[r2SCAN+D4] monoclinic As₃NS₄Br₂ (Cm): total magnetic moment per atom = 0.00 μB/atom
[hybrid DFT (HSE06)] hexagonal francium titanium fluoride Fr₂TiF₆ (P6₃mc): total magnetic moment per atom = 0.00 μB/atom
[hybrid DFT (HSE06)] orthorhombic barium gadolinium oxide BaGd₂O₄ (Pnma): total magnetic moment per atom = 0.00 μB/atom
[DFT (r2SCAN)] hexagonal Sc-Hf-Au-Ga compound Sc₃Hf₂AuGa₃ (P6₃/mcm): total magnetic moment per atom = 0.00 μB/atom
[DFT (PBE)] MgHg2 (Pnma): total magnetic moment per atom = 0.00 μB/atom
[r2SCAN+rVV10] orthorhombic scandium actinium sulfide ScAcS₃ (Pnma): total magnetic moment per atom = 0.00 μB/atom
[DFT (r2SCAN)] orthorhombic Fe₂CdSiN₄ (Pmn2₁): total magnetic moment per atom = 0.00 μB/atom
[r2SCAN+U] trigonal nickel manganese oxide Ni₅MnO₆ (P3̄m1): total magnetic moment per atom = 0.00 μB/atom
[DFT (r2SCAN)] orthorhombic Li₃B₅O₉ (P2₁2₁2₁): total magnetic moment per atom = 0.00 μB/atom
[DFT (r2SCAN)] rhombohedral potassium lithium antimonide KLi₂Sb (R3̄m): total magnetic moment per atom = 0.00 μB/atom
[DFT (r2SCAN)] triclinic silver tantalum fluoride AgTaF₉ (P1) (remark: the magnetic order is undecided): total magnetic moment per atom = 0.09 μB/atom
[DFT (PBE)] MnO2 (C2/m): total magnetic moment per atom = 0.20 μB/atom
[DFT (r2SCAN)] monoclinic gadolinium yttrium aluminum oxide GdYAl₂O₆ (P2₁/m): total magnetic moment per atom = 0.00 μB/atom
[DFT (r2SCAN)] Ba3Zr3O6(BO3)2 (P-62m): total magnetic moment per atom = 0.00 μB/atom
[DFT (r2SCAN)] rhombohedral lead aluminum osmium oxide Pb₂AlOsO₆ (R3̄): total magnetic moment per atom = 0.00 μB/atom
[r2SCAN+rVV10] KBa2Te3 (C2/m): total magnetic moment per atom = 0.00 μB/atom